Relaxed structures from a DFT study of interstitial O near the interface of amorphous Al2O3 on amorphous InGa3Zn2O8

They can include metastable forms and reference structures, such as a clean host or a free molecule. Learned potentials proposed many of the starting structures, and made any amorphous part.

A periodic cell (Al52Ga30In10O159Zn20, charge -1, net moment 1 μB), relaxed in HSE06:
271
Lattice="11 0 0 0 11 0 0 0 25.3497" pbc="T T T"
O 7.853 9.36 0.231
Ga 8.37 3.996 0.313
O 0.313 9.914 0.298
In 2.557 3.888 0.397
Zn 7.322 0.242 0.537
Zn 3.615 0.673 0.66
O 5.65 7.202 0.76
Ga 5.554 5.245 0.931
Ga 9.59 9.112 0.932
Ga 3.441 7.334 0.982
O 3.7 5.467 1.113
O 5.825 3.167 1.186
O 8.982 5.54 1.159
In 0.006 6.216 1.23
O 1.526 7.727 1.179
O 9.018 2.895 1.633
O 0.371 1.019 1.749
O 3.01 2.295 1.67
Zn 10.964 2.902 1.671
O 3.3 10.129 1.753
Zn 1.462 9.677 1.904
O 6.285 0.34 2.188
O 9.015 10.512 2.171
O 0.772 4.51 2.338
O 9.905 7.807 2.333
Ga 6.074 2.088 2.612
O 3.94 7.816 2.746
O 6.002 5.494 2.775
Zn 8.349 6.415 2.814
Ga 10.311 0.387 3.13
O 7.275 7.987 3.131
Ga 5.631 7.28 3.276
Zn 8.723 3.631 3.35
In 7.323 10.005 3.447
Ga 2.852 2.02 3.451
Ga 3.878 9.891 3.461
O 0.409 9.851 3.607
O 4.678 2.539 3.856
Zn 4.797 4.574 3.913
O 0.977 6.746 3.908
O 7.293 2.413 3.956
Ga 10.736 8.097 3.968
Ga 1.284 4.834 4.078
O 2.898 0.367 4.15
O 10.007 1.831 4.294
O 8.7 5.221 4.338
Zn 2.836 7.143 4.304
O 5.452 9.758 4.381
O 1.778 2.963 4.559
O 3.122 5.21 4.671
O 2.987 8.927 5.012
O 8.621 10.656 4.976
O 5.143 7.207 5.119
Zn 1.633 10.345 5.133
Ga 8.309 1.488 5.24
Ga 5.486 2.441 5.569
O 5.908 4.247 5.629
O 10.034 8.01 5.631
O 0.532 4.693 5.813
Zn 10.692 2.916 5.883
Ga 4.652 8.843 5.952
O 6.646 1.152 6.149
In 7.795 4.966 6.241
Zn 4.795 5.872 6.41
O 8.759 2.833 6.516
In 2.443 3.851 6.513
Zn 10.748 6.327 6.591
O 4.046 2.433 6.737
In 9.101 9.543 6.716
O 0.59 10.284 6.701
O 4.546 10.427 6.98
O 7.078 9.152 7.229
Ga 6.308 10.803 7.409
O 0.956 2.476 7.454
O 9.196 5.696 7.479
O 1.338 7.052 7.471
O 3.625 5.078 7.73
O 6.297 6.009 7.651
Zn 1.467 0.595 7.79
O 4.224 8.028 7.763
Ga 0.858 8.739 7.783
O 8.839 0.232 8.109
Ga 4.428 1.91 8.451
In 8.032 2.202 8.505
O 10.113 8.807 8.458
Ga 3.855 9.763 8.644
O 6.109 1.159 8.716
Zn 2.867 6.683 8.719
In 6.163 7.807 8.789
O 3.141 0.713 8.868
Ga 5.427 4.821 8.938
O 2.039 9.495 8.92
O 7.109 3.986 9.029
Ga 0.365 2.743 9.228
Zn 8.774 5.128 9.261
O 9.643 3.212 9.544
O 5.478 9.695 9.607
O 0.255 0.866 9.688
O 4.467 3.29 9.653
Ga 9.58 10.956 9.821
O 1.591 3.955 9.86
Ga 9.499 7.9 9.925
O 4.836 6.279 9.965
O 7.783 7.281 9.951
Zn 1.942 0.04 10.371
O 10.086 6.234 10.356
Zn 6.273 0.238 10.579
O 8.202 1.028 10.572
O 2.115 6.89 10.657
Ga 3.067 3.342 10.844
O 9.774 9.474 10.98
In 0.719 5.386 11.233
O 2.983 9.778 11.343
O 2.423 1.738 11.5
In 9.148 2.615 11.697
Zn 7.797 6.322 11.747
Ga 4.387 6.349 11.775
Ga 2.18 8.272 11.916
O 5.3 0.992 12.076
O 10.975 3.54 12.096
O 8.193 4.471 12.111
O 3.524 4.649 12.066
O 6.033 6.922 12.388
Zn 3.673 0.111 12.566
O 10.273 1.04 12.788
Ga 1.048 1.538 12.783
Ga 9.828 9.101 12.849
O 8.456 7.864 12.928
O 3.468 7.462 13.001
O 0.598 8.322 12.985
O 0.638 5.654 13.312
Ga 6.167 1.861 13.411
O 1.944 0.046 13.492
O 5.977 3.675 13.535
O 8.013 2.111 13.598
Ga 6.704 8.222 13.553
Zn 4.115 4.102 13.81
Al 7.793 4.113 13.801
O 6.512 10.011 13.789
Al 0.138 4.072 13.898
O 1.342 2.767 14.045
Al 0.681 7.075 14.294
O 9.674 10.015 14.433
Ga 9.421 0.944 14.546
O 9.486 4.055 14.587
O 7.466 5.651 14.722
Al 3.723 7.507 14.852
O 4.162 5.698 15.014
O 5.472 1.338 15.103
O 5.728 7.599 15.092
O 3.371 9.327 15.092
Al 1.986 10.472 15.132
O 2.069 6.832 15.289
O 10.286 7.285 15.309
Al 6.443 10.824 15.318
O 3.273 3.404 15.546
Al 5.863 5.756 15.584
Al 8.738 6.467 15.724
Al 1.458 2.515 15.826
O 0.823 4.319 15.803
Al 2.513 5.136 15.85
O 8.047 0.383 15.85
O 10.478 1.941 15.855
Al 9.916 8.981 15.951
O 0.67 9.618 15.99
O 2.245 0.94 16.052
O 8.221 8.186 16.086
Al 4.731 2.611 16.219
O 5.841 4.038 16.229
Al 9.742 3.604 16.385
O 5.732 9.798 16.541
Al 6.545 8.168 16.745
Al 4.053 9.383 16.747
O 8.985 5.21 16.94
O 8.102 2.909 16.98
O 4.047 7.663 16.994
O 6.621 6.309 17.188
Al 8.1 1.232 17.39
Al 7.126 4.33 17.52
O 2.603 5.306 17.592
O 4.318 1.727 17.703
O 1.583 2.594 17.749
Al 1.132 9.628 17.727
O 2.89 10.184 17.67
Al 2.652 0.998 17.969
Al 2.887 6.98 18.134
O 10.219 9.15 18.051
O 10.383 3.514 18.162
O 1.434 7.977 18.223
O 6.7 0.674 18.26
Al 1.24 4.346 18.352
O 0.875 0.225 18.483
O 9.428 0.853 18.451
Al 10.96 1.841 18.524
O 5.688 3.64 18.509
O 6.873 8.528 18.457
O 0.202 5.764 18.581
Al 9.532 5.122 18.893
Al 7.333 6.834 18.94
Al 10.821 7.467 18.961
Al 5.554 1.86 19.065
O 7.696 4.892 19.137
O 9.083 6.951 19.063
Al 6.404 10.125 19.295
Al 9.536 10.302 19.321
O 4.783 9.377 19.643
O 3.525 6.785 19.745
O 2.912 0.912 19.831
O 1.964 4.225 20.061
O 6.042 6.439 20.102
O 0.446 1.927 20.227
O 7.993 10.159 20.176
Al 1.201 0.195 20.38
O 5.563 0.6 20.421
O 6.422 2.89 20.366
Al 6.307 4.698 20.52
O 9.895 4.772 20.638
Al 4.989 7.842 20.608
O 2.189 9.658 20.603
Al 3.831 10.571 20.594
O 0.261 7.497 20.689
O 10.57 10.349 20.707
Al 3.05 5.464 20.791
Al 1.375 2.988 21.215
O 4.487 4.565 21.369
Al 0.132 5.84 21.503
Al 1.832 8.129 21.515
Al 6.734 1.661 21.631
O 6.344 8.542 21.597
Al 7.666 9.584 21.834
O 1.882 6.198 21.902
O 3.691 8.09 21.891
O 8.438 2.365 22.056
Al 9.01 4.216 22.08
O 7.342 4.92 22.056
O 1.101 0.435 22.218
O 2.757 2.494 22.292
O 0.417 3.904 22.373
Al 10.745 10.215 22.508
O 3.974 10.925 22.451
O 6.988 0.081 22.642
Al 4.247 3.38 22.66
O 9.181 9.11 22.684
O 9.915 6 22.824
O 5.719 2.437 22.889
Al 2.56 0.837 23.001
O 0.897 8.84 23.028
Al 6.703 5.783 23.445
O 5.113 6.354 23.535
Al 9.362 7.51 23.513
Al 4.302 7.864 23.481
Al 5.413 10.755 23.472
Al 8.894 1.829 23.666
O 10.129 0.585 23.937
O 9.374 3.649 24.023
O 7.696 7.137 24.021
Al 0.149 4.003 24.065
O 5.453 9.115 24.139
O 4.146 3.468 24.435
O 2.969 8.02 24.634
O 2.192 0.561 24.671
Al 5.795 2.555 24.757
Al 1.136 8.423 24.768
O 5.246 0.789 24.918
O 7.603 1.908 24.87
O 6.76 4.625 24.859
O 1.008 5.193 25
O 10.346 7.747 24.981
Al 6.661 8.177 25.046
O 0.654 2.642 25.096
Al 0.501 0.766 25.239

A periodic cell (Al52Ga30In10O159Zn20, charge -1, net moment 1 μB), relaxed in HSE06:
271
Lattice="11 0 0 0 11 0 0 0 25.3497" pbc="T T T"
Ga 8.389 4.051 0.336
O 7.866 9.358 0.265
O 0.344 9.922 0.329
In 2.571 3.892 0.389
Zn 7.353 0.241 0.561
Zn 3.644 0.687 0.691
O 5.651 7.202 0.782
Ga 5.561 5.234 0.948
Ga 9.612 9.123 0.95
Ga 3.479 7.335 0.977
O 3.712 5.465 1.121
O 5.822 3.173 1.195
O 9.007 5.581 1.177
O 1.562 7.734 1.195
In 0.039 6.233 1.255
O 9.029 2.929 1.642
O 3.018 2.309 1.674
Zn 10.972 2.927 1.67
O 0.389 1.048 1.772
O 3.324 10.136 1.763
Zn 1.493 9.665 1.927
O 6.29 0.34 2.197
O 9.033 10.535 2.175
O 0.788 4.521 2.346
O 9.928 7.828 2.35
Ga 6.085 2.09 2.614
O 3.959 7.822 2.746
O 6.02 5.489 2.783
Zn 8.38 6.434 2.839
Ga 10.329 0.4 3.144
O 7.29 7.995 3.13
Ga 5.649 7.277 3.267
Zn 8.732 3.641 3.366
In 7.337 10.009 3.449
Ga 2.86 2.027 3.452
Ga 3.904 9.899 3.468
O 0.429 9.866 3.616
O 4.688 2.538 3.853
Zn 4.805 4.57 3.911
O 0.993 6.752 3.905
O 7.307 2.415 3.952
Ga 10.762 8.111 3.979
Ga 1.298 4.84 4.084
O 2.922 0.377 4.155
O 10.015 1.843 4.303
Zn 2.854 7.147 4.292
O 8.711 5.231 4.352
O 5.473 9.766 4.392
O 1.79 2.968 4.561
O 3.135 5.215 4.673
O 3.004 8.93 5.006
O 8.639 10.66 4.971
O 5.162 7.207 5.109
Zn 1.662 10.357 5.138
Ga 8.315 1.49 5.239
Ga 5.484 2.432 5.567
O 5.908 4.235 5.627
O 10.045 8.008 5.63
O 0.539 4.695 5.813
Zn 10.684 2.929 5.891
Ga 4.668 8.838 5.947
O 6.65 1.146 6.138
In 7.788 4.972 6.244
Zn 4.789 5.867 6.386
O 8.754 2.836 6.514
In 2.443 3.84 6.513
Zn 10.751 6.324 6.593
O 4.041 2.417 6.729
In 9.099 9.536 6.703
O 0.609 10.283 6.695
O 4.546 10.425 6.975
O 7.075 9.143 7.209
O 0.949 2.476 7.449
Ga 6.31 10.795 7.394
O 9.201 5.694 7.476
O 1.353 7.043 7.458
O 6.298 6.003 7.622
O 3.636 5.064 7.717
O 4.229 8.022 7.74
Zn 1.465 0.601 7.78
Ga 0.871 8.732 7.763
O 8.835 0.225 8.09
Ga 4.423 1.89 8.441
O 10.12 8.783 8.417
In 8.019 2.197 8.49
Ga 3.856 9.75 8.633
O 6.105 1.146 8.701
Zn 2.881 6.679 8.702
In 6.164 7.793 8.769
O 3.133 0.698 8.861
Ga 5.413 4.807 8.904
O 2.045 9.465 8.925
O 7.098 3.981 9.011
Ga 0.354 2.737 9.225
Zn 8.766 5.126 9.253
O 9.63 3.205 9.525
O 4.463 3.273 9.637
O 5.479 9.675 9.595
O 0.251 0.858 9.676
O 1.595 3.94 9.84
Ga 9.569 10.964 9.803
O 4.83 6.275 9.915
O 7.793 7.245 9.91
Ga 9.504 7.878 9.877
O 10.109 6.228 10.328
Zn 1.935 0.014 10.356
O 8.185 1.025 10.549
Zn 6.264 0.221 10.561
O 2.161 6.873 10.661
Ga 3.062 3.313 10.825
O 9.773 9.461 10.922
In 0.733 5.375 11.212
O 2.993 9.767 11.335
O 2.406 1.719 11.492
In 9.126 2.625 11.674
Zn 7.766 6.319 11.724
Ga 4.343 6.364 11.713
Ga 2.179 8.271 11.917
O 5.26 1.021 12.012
O 3.521 4.644 12.02
O 10.951 3.547 12.057
O 8.154 4.471 12.104
O 5.997 6.931 12.325
Zn 3.648 0.117 12.559
O 10.236 1.053 12.746
Ga 1.016 1.503 12.755
Ga 9.805 9.079 12.769
O 8.413 7.876 12.867
O 3.452 7.435 12.994
O 0.58 8.299 12.953
Ga 6.15 1.874 13.335
O 0.633 5.62 13.284
O 1.894 0.002 13.462
Ga 6.657 8.226 13.502
O 7.985 2.094 13.553
O 5.971 3.679 13.611
O 6.494 10.026 13.725
Al 7.784 4.126 13.805
Zn 4.115 4.179 13.764
Al 0.099 4.051 13.875
O 1.261 2.721 14.027
Al 0.667 7.037 14.257
O 9.654 10.048 14.318
Ga 9.378 0.977 14.517
O 9.454 3.983 14.574
O 7.468 5.632 14.759
Al 3.727 7.474 14.84
O 5.455 1.339 14.999
O 5.721 7.619 15.046
O 4.193 5.688 15.051
O 3.3 9.293 15.052
Al 1.906 10.426 15.108
O 10.236 7.285 15.203
O 2.058 6.793 15.254
Al 6.419 10.838 15.256
O 3.241 3.402 15.434
Al 5.895 5.745 15.666
Al 9.882 8.98 15.743
O 8.018 0.377 15.845
Al 1.379 2.498 15.8
O 0.811 4.298 15.777
Al 2.496 5.106 15.83
Al 8.701 6.475 15.802
O 10.423 1.928 15.877
O 2.128 0.905 16.007
O 0.571 9.613 16.022
Al 4.705 2.626 16.068
O 8.249 8.263 16.067
Al 9.7 3.603 16.409
O 5.762 4.046 16.414
O 5.686 9.813 16.467
Al 6.562 8.24 16.706
Al 4.019 9.364 16.682
O 9.204 5.254 16.929
O 4.03 7.652 16.964
O 8.054 2.849 17.08
O 6.687 6.464 17.121
Al 8.045 1.145 17.445
O 4.281 1.674 17.437
O 2.591 5.28 17.575
O 2.845 10.147 17.608
O 1.574 2.57 17.725
Al 2.643 0.965 17.845
Al 6.835 3.895 17.82
Al 1.083 9.595 17.771
Al 2.894 6.953 18.12
O 10.383 3.481 18.192
O 1.446 7.938 18.228
O 6.592 0.593 18.267
O 10.298 9.14 18.281
Al 1.248 4.323 18.373
O 6.893 8.572 18.436
O 9.419 0.797 18.491
Al 10.968 1.815 18.531
O 0.941 0.222 18.57
O 0.239 5.737 18.727
Al 9.514 5.116 18.846
Al 7.319 6.82 18.853
Al 5.119 1.587 19.038
O 5.592 3.331 19.002
O 7.626 4.906 19.017
O 9.073 6.926 19.047
Al 10.816 7.465 19.001
Al 6.448 10.099 19.32
Al 9.512 10.264 19.417
O 3.391 0.972 19.594
O 3.559 6.776 19.73
O 4.836 9.397 19.721
O 2.031 4.183 20.056
O 6.061 6.441 20.076
O 0.554 1.911 20.233
O 7.979 10.106 20.257
Al 1.067 0.167 20.468
O 5.689 0.67 20.536
O 6.96 2.984 20.52
Al 6.309 4.685 20.517
O 9.836 4.771 20.642
Al 5.012 7.822 20.63
O 2.204 9.773 20.62
Al 3.876 10.578 20.64
O 0.239 7.561 20.733
Al 3.076 5.455 20.777
O 10.496 10.397 20.834
Al 1.413 3.013 21.243
O 4.524 4.553 21.38
Al 0.107 5.855 21.471
Al 1.821 8.159 21.534
Al 6.814 1.615 21.668
O 6.331 8.479 21.698
O 1.877 6.2 21.848
O 3.671 8.115 21.885
Al 7.651 9.537 21.916
O 8.526 2.327 22.144
Al 8.975 4.185 22.073
O 7.351 4.967 22.085
O 1.095 0.455 22.278
O 2.801 2.465 22.272
O 0.438 3.909 22.375
O 3.986 10.929 22.477
Al 10.715 10.233 22.627
O 7.018 0.045 22.718
Al 4.287 3.361 22.662
O 9.181 9.095 22.76
O 5.764 2.428 22.893
O 9.958 6 22.854
Al 2.573 0.84 23.039
O 0.918 8.871 23.057
Al 6.701 5.806 23.465
O 5.107 6.37 23.547
Al 4.319 7.89 23.472
Al 5.43 10.768 23.51
Al 9.377 7.488 23.559
Al 8.944 1.848 23.762
O 10.148 0.569 24.012
O 9.39 3.673 24.072
Al 0.156 4.052 24.063
O 7.708 7.135 24.072
O 5.452 9.129 24.183
O 4.163 3.464 24.428
O 2.986 8.027 24.634
O 2.217 0.575 24.707
Al 5.821 2.562 24.767
Al 1.164 8.429 24.792
O 5.253 0.809 24.938
O 7.616 1.906 24.911
O 6.767 4.634 24.876
O 1.033 5.217 25.011
O 10.376 7.756 25.009
O 0.669 2.666 25.091
Al 6.667 8.184 25.079
Al 0.535 0.782 25.285

A periodic cell (Al52Ga30In10O159Zn20, charge -2), relaxed in HSE06:
271
Lattice="11 0 0 0 11 0 0 0 25.3497" pbc="T T T"
In 2.518 3.845 0.247
O 7.87 9.329 0.249
O 0.366 9.962 0.344
Ga 8.392 4.069 0.361
Zn 7.294 0.198 0.513
Zn 3.66 0.735 0.68
Ga 5.563 5.188 0.872
O 5.856 7.138 0.867
O 3.704 5.429 1.018
Ga 3.305 7.245 0.979
Ga 9.616 9.156 0.959
O 5.843 3.141 1.156
O 8.947 5.619 1.208
O 1.497 7.765 1.212
In 10.976 6.254 1.272
Zn 10.945 2.996 1.55
O 0.393 1.109 1.749
O 3.03 2.353 1.661
O 8.992 2.939 1.685
O 3.332 10.215 1.81
Zn 1.509 9.72 1.927
O 6.296 0.35 2.196
O 9.034 10.542 2.19
O 0.641 4.573 2.418
O 9.918 7.854 2.391
Ga 6.101 2.106 2.606
O 3.935 7.789 2.647
O 5.999 5.417 2.743
Zn 8.385 6.464 2.888
Ga 5.654 7.248 3.006
Ga 10.338 0.454 3.1
O 7.276 7.996 3.231
Ga 2.838 2.089 3.432
Zn 8.727 3.674 3.386
Ga 3.908 10.03 3.509
In 7.336 10.017 3.453
O 0.428 9.913 3.614
O 4.687 2.559 3.845
Zn 4.793 4.597 3.92
O 7.285 2.432 3.987
O 1.039 6.813 3.964
Ga 10.79 8.152 3.995
Ga 1.264 4.893 4.103
O 2.899 0.466 4.205
O 10.009 1.833 4.32
Zn 2.934 7.172 4.273
O 8.717 5.249 4.393
O 5.473 9.865 4.423
O 1.754 3.001 4.561
O 3.119 5.208 4.686
O 5.073 7.228 5.004
O 3.006 8.993 4.962
O 8.591 10.668 5.013
Zn 1.639 10.392 5.135
Ga 8.323 1.505 5.252
Ga 5.502 2.466 5.547
O 5.907 4.272 5.643
O 10.076 8.048 5.66
O 0.539 4.723 5.846
Zn 10.718 2.936 5.859
Ga 4.671 8.853 5.905
O 6.666 1.21 6.199
In 7.792 4.98 6.271
Zn 4.806 5.937 6.362
O 8.783 2.857 6.523
In 2.467 3.871 6.489
Zn 10.745 6.345 6.605
O 4.056 2.442 6.726
In 9.096 9.554 6.723
O 0.61 10.303 6.714
O 4.547 10.433 6.974
O 7.076 9.164 7.242
Ga 6.306 10.816 7.383
O 0.963 2.493 7.451
O 9.188 5.745 7.505
O 1.329 7.061 7.505
O 6.294 6.05 7.624
O 3.66 5.097 7.711
O 4.228 8.032 7.723
Zn 1.49 0.629 7.762
Ga 0.856 8.756 7.786
O 8.839 0.243 8.107
Ga 4.429 1.908 8.436
In 8.011 2.203 8.479
O 10.114 8.84 8.481
Ga 3.858 9.756 8.621
O 6.096 1.141 8.73
Zn 2.877 6.697 8.706
In 6.159 7.817 8.783
O 3.135 0.717 8.859
Ga 5.388 4.833 8.876
O 2.053 9.477 8.932
O 7.081 3.997 8.96
Ga 0.344 2.745 9.212
Zn 8.762 5.127 9.262
O 9.621 3.215 9.536
O 4.454 3.291 9.637
O 5.449 9.671 9.629
O 0.243 0.874 9.697
Ga 9.572 10.954 9.816
O 1.574 3.954 9.851
O 4.82 6.284 9.94
Ga 9.493 7.904 9.93
O 7.776 7.288 9.952
Zn 1.932 0.029 10.347
O 10.071 6.237 10.375
Zn 6.259 0.223 10.57
O 8.186 1.022 10.567
O 2.119 6.882 10.661
Ga 3.053 3.333 10.821
O 9.756 9.479 10.991
In 0.713 5.38 11.226
O 2.966 9.781 11.346
O 2.41 1.735 11.495
In 9.132 2.603 11.683
Ga 4.363 6.348 11.746
Zn 7.786 6.316 11.737
Ga 2.166 8.274 11.908
O 3.5 4.645 12.044
O 5.281 0.978 12.065
O 10.96 3.53 12.085
O 8.168 4.455 12.091
O 6.014 6.91 12.371
Zn 3.644 0.12 12.557
O 10.237 1.029 12.783
Ga 1.013 1.526 12.754
O 8.437 7.863 12.918
Ga 9.807 9.107 12.86
O 3.455 7.455 12.989
O 0.584 8.328 12.971
O 0.614 5.645 13.302
Ga 6.138 1.848 13.401
O 1.91 0.038 13.475
O 5.952 3.664 13.52
Ga 6.686 8.21 13.538
O 7.98 2.095 13.592
Zn 4.087 4.092 13.782
Al 7.775 4.093 13.784
O 6.5 9.996 13.801
Al 0.114 4.061 13.896
O 1.282 2.728 14.041
Al 0.666 7.076 14.272
O 9.631 10.029 14.445
Ga 9.386 0.956 14.553
O 9.456 4.018 14.567
O 7.461 5.623 14.71
Al 3.71 7.488 14.832
O 4.141 5.677 14.996
O 5.421 1.306 15.075
O 5.699 7.571 15.065
O 3.351 9.32 15.068
Al 1.956 10.461 15.11
O 10.261 7.322 15.249
O 2.053 6.827 15.269
Al 6.421 10.815 15.324
O 3.224 3.383 15.501
Al 5.854 5.688 15.554
Al 8.743 6.458 15.703
Al 1.418 2.503 15.817
O 0.809 4.311 15.763
Al 2.484 5.122 15.824
O 7.999 0.421 15.878
O 10.417 1.943 15.879
O 2.213 0.922 16.041
Al 9.886 8.978 15.953
O 0.651 9.606 15.976
O 8.187 8.165 16.064
Al 4.66 2.577 16.178
O 5.76 3.985 16.218
Al 9.695 3.632 16.393
O 5.716 9.778 16.553
Al 6.502 8.102 16.699
Al 4.024 9.376 16.715
O 9.195 5.294 16.904
O 8.019 2.974 17.044
O 4.026 7.661 16.981
O 6.593 6.246 17.145
Al 8.067 1.279 17.419
Al 6.824 4.23 17.645
O 2.57 5.303 17.562
O 4.302 1.698 17.662
O 1.568 2.577 17.73
Al 1.098 9.615 17.715
O 2.872 10.16 17.669
Al 2.629 0.979 17.955
O 10.187 9.163 18.033
Al 2.859 6.97 18.119
O 10.378 3.504 18.153
O 1.394 7.962 18.218
O 6.665 0.677 18.296
Al 1.258 4.318 18.375
O 6.857 8.46 18.401
O 0.842 0.209 18.472
O 9.394 0.872 18.473
Al 10.949 1.836 18.528
O 0.245 5.73 18.726
O 5.524 3.693 18.801
Al 9.536 5.127 18.821
Al 7.333 6.775 18.916
Al 5.494 1.917 19.041
O 7.704 4.91 19.042
Al 10.816 7.447 19.017
O 9.084 6.948 19.052
Al 6.467 10.046 19.147
Al 9.536 10.309 19.324
O 3.511 6.798 19.72
O 2.866 0.895 19.801
O 4.898 9.467 19.76
O 2.033 4.159 20.027
O 5.979 6.393 19.995
O 7.963 10.111 20.144
O 0.443 1.927 20.228
Al 6.137 4.603 20.349
Al 1.197 0.172 20.381
O 5.414 0.922 20.504
O 7.059 2.892 20.459
O 9.774 4.683 20.631
Al 5.023 7.815 20.625
O 2.212 9.637 20.613
Al 3.847 10.64 20.621
Al 3.059 5.444 20.749
O 0.2 7.48 20.745
O 10.561 10.349 20.714
Al 1.424 2.959 21.218
Al 8.45 3.72 21.309
O 4.482 4.504 21.338
Al 0.116 5.726 21.498
Al 1.828 8.097 21.528
O 6.438 8.333 21.618
Al 6.763 1.567 21.655
O 1.904 6.207 21.826
Al 7.663 9.491 21.818
O 7.248 4.902 21.929
O 3.732 8.043 21.909
O 1.113 0.432 22.212
O 8.542 2.131 22.159
O 2.812 2.429 22.264
O 0.584 3.999 22.33
Al 10.746 10.238 22.538
O 3.967 10.87 22.476
Al 4.288 3.322 22.641
O 6.892 10.949 22.565
O 9.2 9.1 22.684
O 5.792 2.438 22.872
Al 2.57 0.814 23.014
O 10.248 6.028 23.041
O 0.904 8.858 23.051
Al 6.765 5.735 23.376
Al 9.457 7.51 23.532
Al 4.32 7.809 23.507
Al 5.398 10.682 23.5
O 5.183 6.334 23.64
Al 9.038 1.916 23.805
Al 10.995 4.423 23.903
O 10.206 0.586 23.995
O 7.783 7.077 23.979
O 9.432 3.637 24.227
O 5.479 9.045 24.172
O 4.186 3.434 24.401
O 2.963 7.991 24.643
O 2.241 0.575 24.689
Al 5.875 2.537 24.73
O 6.79 4.574 24.818
Al 1.13 8.462 24.793
O 5.269 0.765 24.904
O 7.629 1.827 24.868
O 10.345 7.823 25.041
Al 6.734 8.095 25.03
O 0.721 2.734 25.056
O 1.01 5.29 25.056
Al 0.563 0.843 25.253
